{"compound": "AgGaSTe", "space_group": "P3m1", "method": "r2SCAN+rVV10", "density of states within about 0.2 eV of the Fermi level [states/eV per atom]": 0.598}